DFT results

formula  symmetry  functional  magnetic moment [Bohr magnetons per atom]
SrCaTiGeO6  R3  r²SCAN  0.00
ordered In0.3Al0.7Sb  C222  r2SCAN+rVV10  0.00